DFT results

| Formula | Case | Functional | Remark | net growth per cycle (GPC) of Mo at 100 °C [atoms/nm²] |
|---|---|---|---|---|
| thermal ALD of molybdenum films on Mo(110) from MoF₆, with H₂O as the second reactant | doses: 10 Pa for 2 s then 100 Pa for 10 s, with 5 s purges | a mean-field microkinetic model on r2SCAN+rVV10//rev-vdW-DF2 (worse than guessing on published processes) | this model missed its lab check; saturation is unsure, as dense layers rebuild the surface; no growth of Mo, with solid MoF3 favoured; that may be false, as this functional puts deposition too far uphill | 0.00 |